r2SCAN+rVV10 gives K₂FeSe₂ in Ibam, #72 (remark: doubtful: it includes the strain energy of another functional's geometry) a formation enthalpy of -1.04 eV per atom.